Calculated properties

Formula, Space group, System, Theory, Remark, Result
Ba3CrN3, P6_3/m, r2SCAN structure, hybrid DFT (HSE06), the structure isn't fully relaxed, "ρ₀λ product along a (constant mean free path approximation) 2130 ×10⁻¹⁶ Ω m²; ρ₀λ product along c (constant mean free path approximation) 39.6 ×10⁻¹⁶ Ω m²; product of bulk resistivity and electron mean free path ρ0λ (constant λ, conductivity averaged over directions) 115 ×10⁻¹⁶ Ω m²"
polar o-ZrO2 with 6.25% of the cations replaced by Ce, -, "(001) film at +1% biaxial strain, one quasi-random Zr30Ce2O64 cell, single domain, axis 1 the long one and 3 along the polarization as counted from fluorite", DFT (r2SCAN), not checked against measurements, "effective thin-film piezoelectric coefficient d33,f (substrate-clamped, along the surface normal) -5.34 pm/V"
gas-phase dissociative ionization e⁻ + tBuNHNH2 → (CH3)2CNHNH2 + CH3⁺ + 2 e⁻, -, parent molecule: tert-butylhydrazine, CCSD(T)//ωB97X-D3(BJ), -, "Eth (thermochemical, 0 K) 13.29 eV"
amorphous HfO2 film surface with an areal OH density of 6.7/nm², -, "reaction O-H* + AlMe2(OiPr) → O-AlMe2* + iPrOH (AlMe2(OiPr) = isopropoxodimethylaluminium), 1.19 nm² cell", HSE06-D3(BJ)//r²SCAN+rVV10, r2SCAN+rVV10 missed its lab check on barriers; one patch of a glass that a learned potential made, energy of the transition state with respect to the separated reactants -2.36 eV
zincblende GaAs, -, "Ti substituting for Ga, net spin 0 μB at charge +1 and 1 μB at charge 0", hybrid DFT (HSE06), "such barriers missed their lab check, and real ones can be far lower", "Eb,n (classical, CC diagram, q = +1 before capture) 1.81 eV; Marcus barrier for conduction-band electron capture by the +1 charge state 1.62 eV; classical activation energy for hole capture at charge 0, from the CC diagram 0.05 eV; Eb (Marcus), hole capture, q = 0 0.04 eV"
α-Al2O3, R-3c, "F substituting for O, charge 0, spin 1/2, about C2 symmetry, nucleus: Al with 5 O at 1.82 to 2.02 Å, with the most spin, mean of 2 alike", PBEsol on HSE06 geometries, this charge is never the stable one; the isotropic part lacks core polarization, ²⁷Al isotropic hyperfine coupling constant 528 MHz; ²⁷Al anisotropic hyperfine constant b (A∥ = a + 2b) 17.7 MHz
BF(a) + H(a) → HF(a) + B(a) on Mo(110), -, -, optB88-vdW//rev-vdW-DF2, "the same calculation in rev-vdW-DF2 missed its lab check; only an estimate, as no saddle converged", activation barrier from reactants adsorbed at infinite separation 2.65 eV
polar Pca2₁ Hf0.5Zr0.5O2 with cation-site Ta and anion-site N fractions of 6.25% and 3.12% respectively, -, "stress-free, one quasi-random Hf15Zr15Ta2O62N2 cell", r²SCAN+rVV10, -, average Bader charge of Ta 2.95 e; average Bader charge of Hf 2.73 e; average Bader charge of Zr 2.68 e; average Bader charge of O -1.35 e; average Bader charge of N -1.64 e
HF-aided reaction of SiF3-N(SiH3)2 (SiN cluster model) with liquid water to break the Si-N bond, -, "3 further explicit waters, etchant at 1 mol/L, associative path", LC-ωPBE-D3(BJ)/SMD//B3LYP-D4, this method missed its lab check, "ΔG(separated reactants → adduct Int4) at 25 °C -15.9 kJ mol⁻¹; Gibbs energy of the fifth transition state relative to the separated reactants (Si-F breaks and 2 H transfers, 25 °C) 42.3 kJ/mol; Gibbs energy change from the separated reactants to the fifth intermediate (adduct) at 25 °C 16.3 kJ mol⁻¹; Gibbs energy of the sixth activated complex (Si-N cleavage) minus the summed Gibbs energies of the isolated reactants at 25 °C 21.6 kJ mol⁻¹; Gibbs energy ΔG of the post-reactive complex relative to the reactants at infinite separation (25 °C) -12.5 kJ mol⁻¹"
fluorine-on-oxygen substitutional defect in amorphous indium-gallium-zinc oxide (In:Ga:Zn molar ratio of 1:4:1), -, "at an O site originally bonded to Ga at 1.81 Å, Ga at 1.87 Å, Zn at 1.94 Å, Fermi level at the conduction band minimum, against ½F2 and ½O2", hybrid DFT (HSE06), a learned potential made the glass; not checked against measurements; one site in one model, formation energy at charge +1 -0.12 eV; formation energy at charge -1 0.92 eV
rutile-type TiO2 with 2 substitutional La on the Ti sublattice and 1 vacancy on the O sublattice per 8-formula-unit cell, -, "lowest arrangement found, (110) film clamped to the lattice of SnO2, space group P1", DD-PBE0 on r²SCAN+rVV10 geometries, not checked against measurements; the rutile cell is probably only metastable; the rutile cell is partly reconstructed; for one orientation of the dopants, calculated energy gap 4.71 eV
polar Pca2₁ HfO2 with cation-site Sc and anion-site H fractions of 3.12% and 1.56% respectively, -, "stress-free, one quasi-random Hf31ScO63H cell, single domain, axis 1 the long one and 3 along the polarization as counted from fluorite", DFT (LDA), not checked against measurements, C11 426 GPa; C22 412 GPa; C33 401 GPa; C23 139 GPa; C13 134 GPa; C12 170 GPa
loss of OH from S(OH)2 to give S(OH) in the gas phase, -, -, r²SCAN-D4//ωB97X-D3(BJ), not checked against measurements, BDE at 0 K 3.03 eV
amorphous In-Ga-Zn oxide (In:Ga:Zn = 1:3:6), -, "O atom (bonded to 2 Ga and 1 Zn; to 2 Ga and 2 Zn without the defect; 3.35 Å from the defect) at an O vacancy (charge +2; the missing O was bonded to 1 Ga and 2 Zn; nearest metals Ga at 1.8 Å, Zn at 2.6 Å, Zn at 3.0 Å, Zn at 3.3 Å and Zn at 3.5 Å)", DFT (r2SCAN), "not checked against measurements; a learned potential made the glass; includes a lasting rearrangement of the glass; without the cell's charged background, about 0.2 eV higher per unit of positive charge; with the core hole its sign may differ", "O 1s binding energy shift in the initial-state approximation, relative to the O mean in the pristine film 0.67 eV; change in the atom's initial-state O 1s binding energy on introducing the defect 0.10 eV"
an intermediate of the gas-phase ligand exchange Ru(CH3)Cp(CO)2 + AlH3 → RuH(CH3)(CO)2 + AlH2Cp, -, "singlet, with both the old and the new bonds", PBE0-D3(BJ)//ωB97X-D3(BJ), not checked against measurements, enthalpy change from the free reactants at 298 K -77.0 kJ mol⁻¹
BPSG dielectric containing three boron and two phosphorus atoms per 14 silicon atoms (represented by Si28B6P4O75), -, "reaction B-O + NH3 → B-NH2 + H-O of one molecule with one B-O bond, at one 1.38 Å bond picked for a low transition state, with the attacked B bonded to 3 O, and the leaving O to 1 B and 1 P at an angle of 140° to the bond", PBE0-D3(BJ) on r²SCAN+rVV10 geometries, "barely checked against measurements; the glass is a bond-switching model; other bonds change too; probably about 0.2 eV too low, to judge by coupled cluster on molecules", ETS (vs. free gas + empty glass) 0.12 eV; activation energy relative to the molecule's lowest-energy state next to the bond 1.01 eV
the gas-phase dissociative ionization e⁻ + GeMe(OH)3 → Ge(OH)3⁺ + CH3 + 2 e⁻, -, -, ωB97M-V//ωB97X-D3(BJ), not checked against measurements, "Eth (thermochemical, 0 K) 11.16 eV"
oxygen vacancy (V_O) in the vicinity of the β-Ga2O3(-201)/amorphous Al2O3 interface, -, "0.7 Å into the amorphous Al2O3 from interface 2, at a site bonded to 2 Al + 2 Ga", DFT (r2SCAN), one site in one model; a metastable level in HSE06; the same calculation in HSE06 missed its lab check, (+1/0) CTL referenced to the VBM of β-Ga2O3 2.83 eV
the reaction SiH4* + Cl* → SiH3* + HCl* on Si/Ti-terminated Ti5Si3(0001), -, -, optB88-vdW//rev-vdW-DF2, not checked against measurements; the program warned about an electronic state, reaction energy with each species adsorbed separately 2.64 eV
InGaZnO4 (amorphous), -, "Zn atom (with a share of the trapped electrons; neighbours O at 1.94, 2.14 and 2.19 Å; nearest metal In at 2.58 Å; 3.68 Å from the defect) at interstitial H (charge -1; as a hydroxyl; nearest metals Ga at 2.5 Å, Ga at 2.5 Å, Zn at 2.6 Å, Zn at 3.0 Å and In at 3.3 Å)", LAK ΔSCF on r²SCAN geometries, "not checked against measurements; a learned potential made the glass; it may ionize in a larger cell; metals trap two of the electrons, and in HSE06 such forms are almost never as stable as charge +1; includes a lasting rearrangement of the glass; without the cell's charged background, about 0.2 eV higher per unit of positive charge", "Zn 2p chemical shift in binding energy, referenced to the average of all Zn sites in the defect-free film -0.48 eV"
appearance of Cl⁺ from gaseous CuCl2 under electron impact (co-products: CuCl + 2 e⁻), -, -, CCSD(T)//ωB97X-D3(BJ), not checked against measurements, "Eth (thermochemical, 0 K) 15.38 eV"
Cr + Ir system (two neutral atoms in free space), -, "lowest electronic state found, positive if the Ir end is positive", scalar-relativistic r²SCAN, -, dipole moment at a separation of 0.3 Å 0.03 D; dipole moment at a separation of 0.35 Å 0.55 D; dipole moment at a separation of 0.4 Å -2.30 D; dipole moment at a separation of 0.45 Å 0.76 D; dipole moment at a separation of 0.5 Å -1.24 D; dipole moment at a separation of 0.6 Å -0.69 D
gas-phase reaction WF6 + Si(CH3)(OSiH3)3 → W(CH3)F5 + SiF(OSiH3)3, -, second reactant: a molecular model of a methyl; surface modeled: a low-k organosilicate, PW6B95-D3(BJ)//ωB97X-D3(BJ), not checked against measurements, heat of reaction ΔH at 298 K 24.2 kJ mol⁻¹
one indium atom incorporated on the tungsten sublattice of tetragonal WSi2 at 3.1 Å below the silicon-terminated (112) face, -, -, RPBE on rescaled rev-vdW-DF2 geometries, "the same calculation in rev-vdW-DF2 missed its lab check on pure metals; metastable, as a structure with a displaced host atom lies lower", "In-on-W defect formation energy E_f (chemical potentials: gas-phase InH3 − 3/2 H2 for In, elemental solid for W) 1.89 eV; solute segregation energy (zero at the corresponding site 5.1 Å deep, negative where this site is more stable) -0.56 eV"
gas-phase reaction AsH2(tBu) → As(tBu) + H2, -, -, PBE0-D3(BJ), not checked against measurements, "heat of reaction at 298 K (ΔH, negative if exothermic) 166.5 kJ mol⁻¹; reaction entropy change at 298 K, 1 bar 119 J/(mol K)"
"NiSi(010) (bare, space group Pnma, shortest axis b)", -, "reaction MoCl5 → MoCl4* + Cl* at a full inhibitor layer of aniline (bound by aniline → C6H6N* + H*; 2.7 per nm²), 1.13 nm² cell", r²SCAN+rVV10, an unconfirmed saddle; the slab has a lower form, Bader charge of the reacting Mo atom at the transition state 1.56 e; Bader charge of the reacting Cl atom at the transition state -0.61 e
alpha-quartz SiO2, P3221, "Ge on Si's site next to interstitial O, charge 0", DFT (r2SCAN), such values missed their lab check, "initial-state O 1s core-level binding energy shift relative to the pristine crystal for an atom 3.0 Å from the defect center 0.14 eV; initial-state O 1s core-level binding energy shift relative to the pristine crystal for an atom 3.2 Å from the defect center -0.08 eV; initial-state O 1s core-level binding energy shift relative to the pristine crystal for an atom 3.4 Å from the defect center 0.09 eV; initial-state O 1s core-level binding energy shift relative to the pristine crystal, averaged over 2 atoms at 3.5 Å from the defect center (lower value of 2 inequivalent site types at that distance) -0.14 eV; O 1s BE(defective) − BE(pristine), initial state only, single atom, higher-valued of 2 kinds of site at 3.5 Å from the defect centre 0.01 eV; initial-state Si 2p core-level binding-energy shift relative to the perfect crystal (single atom 3.6 Å from the defect center, lower value of the 2 inequivalent sites at that distance) -0.01 eV"
gas-phase dissociation NEtMe⁺ (rearranged) → CH3CH2NCH2 + H⁺, -, parent molecule: ethylmethylaminyl radical, ωB97M-V//ωB97X-D3(BJ), not checked against measurements, E_diss at 0 K 9.73 eV
clean (0001) surface of ruthenium, -, "N atom (in H3N2; bonded to 2 H and N, and to Ru of the surface) of the adsorbed product of the step N2H4 → NHNH2* + H* (N2H4 dissociates at a bond to H), coverage 0.99 per nm²", r²SCAN ΔSCF on r²SCAN+rVV10 geometries, the product may have lower forms, Fermi-referenced N 1s XPS binding energy calibrated to a single measured peak 400.46 eV
isolated AlN(10-10) slab of 6 cation planes built from the P6_3mc wurtzite phase, -, "in-plane lattice relaxed, with areas as cut, bare", HSE06 on r²SCAN+rVV10 geometries, not checked against measurements, specific surface energy (mean of both faces) 2.34 J m⁻²; energy relative to bulk wurtzite (P63mc) 375.7 meV per cation; absolute vacuum-level difference between the two surfaces 0.00 eV
RuAl, Pm-3m, Ag substituting for Ru, DFT (r2SCAN), -, relaxation volume V_rel calculated with a supercell of 216 lattice sites 3.7 Å3; shortest defect–Al distance 2.69 Å; QTAIM charge of the Ag defect atom -0.99 e
Er-doped wurtzite AlN with Er on 33.3% of cation sites, -, "stress-free, one quasi-random Al32Er16N48 cell, single domain", DFT-PBEsol, not checked against measurements, C11 254 GPa; C12 132 GPa; C13 122 GPa; C33 211 GPa; C44 76 GPa